DFT results

compound & symmetry & case & functional & remark & result \\
\hline
Y6TaNbO14 & C2/m & - & DD-PBE0 & - & calculated widest band gap in the vicinity of the Fermi level 5.281 eV; calculated HOMO-LUMO gap 5.281 eV \\
monoclinic Ta$_{3}$WCu$_{4}$Al$_{4}$ & No. 8 & Zr atom occupying a Ta lattice site (ZrTa) (next to 5 Al, 7 Cu, 3 Ta and 1 W), with 16.7% zirconium & HSE06 hybrid DFT & doubtful: the average over energy may be far from the value at the Fermi level itself, and can even change the other way & mean density of states in a window of roughly ±0.4 eV centred on E$_{F}$ 0.327 states/eV per atom \\
hexagonal Ca$_{2}$Zn$_{2}$SiGe & No. 187 & - & HSE06 hybrid DFT & doubtful: the average over energy may be far from the value at the Fermi level itself, and can even change the other way & mean density of states in a window of roughly ±0.4 eV centred on E$_{F}$ 0.191 states/eV per atom \\
ReSTe & I-4m2 & Co substituting for Re, 1 in 8 & r2SCAN0 & doubtful: the moment doesn't fit the electron count, so bands are partly filled on this k-mesh & calculated HOMO-LUMO gap 0.000 eV; net μ$_{spin}$ per cell 1.5 μ_B; largest atomic spin magnetic moment 2.305 μ_B \\
tetragonal LiTl$_{4}$F$_{5}$ & No. 87 & O atom occupying a F lattice site (OF) (2-fold site), 1-in-15 replacement & HSE03 & doubtful & net μ$_{spin}$ per cell 1 μ_B; largest atomic spin magnetic moment 0.459 μ_B \\
BaMg9Al3 & C2/m & Cu substituting for Mg (10-fold site), 1 in 36 & HSE06 hybrid DFT & doubtful & mean density of states in a window of roughly ±0.4 eV centred on E$_{F}$ 0.360 states/eV per atom \\
rhombohedral MgZn$_{4}$S$_{3}$Te$_{2}$(11$\bar{2}$0) & No. 160 & 4.0 Å thick & OFR2 & doubtful: it includes the strain energy of another functional's geometry & surface energy σ 0.25 J/m2 \\
TaCuGa2 & P4/mmm & Hf substituting for Ta, 1 in 8 & PET-MAD-S 1.6 (machine-learned potential) & - & substitutional energy -0.87 eV \\
Y6In2C & Fm-3m & (111) surface, 11.2 Å film & r2SCAN+D3(BJ)-ATM+SOC & - & mean density of states in a window of roughly ±0.2 eV centred on E$_{F}$ 0.646 states/eV per atom \\
triclinic RbSbS$_{2}$ & No. 2 & neutral Sb self-interstitial ($\mathrm{Sb_{i}}$), 32-atom supercell, elemental reference states & DFT-LDA & doubtful: it includes the strain energy of another functional's geometry & ΔE$_{f}$ 1.54 eV \\
monoclinic Ga$_{7}$AlP$_{3}$As$_{5}$ & No. 8 & Bi atom occupying an As lattice site (BiAs) (site 4 of 5), 1-in-10 replacement & r2SCAN meta-GGA & - & substitutional energy 1.51 eV \\
monoclinic Fe$_{3}$Co$_{2}$Ni$_{7}$(001) & No. 5 & 12.1 Å thick & BEEF-vdW & doubtful & near-E$_{F}$ spin polarization -67.08 % \\